{"compound": "Cs3RbOBr2", "space_group": "Immm", "method": "vdW-DF3-opt1", "remark": "doubtful: it includes the strain energy of another functional's geometry", "excess enthalpy over a mechanical mixture of I4/mmm Rb4OBr2 and I4/mmm Cs4OBr2 [meV atom⁻¹]": -11.53}